We ran PET-OMat-S (machine-learned potential) on Mn2Fe2Co3Ni9 (space group No. 25) and found that its G_Hill is 88.03 GPa, its polycrystalline Young's modulus (Hill) is 225.0 GPa and its Voigt-Reuss-Hill Poisson ratio ν_VRH is 0.278. When a Sc4Ir2Rh(0001) slab (space group No. 166) (7.3 Å film) is calculated with r²SCAN, the density of states N(E) averaged over approximately E_F ± 0.2 eV is 0.593 states/eV per atom.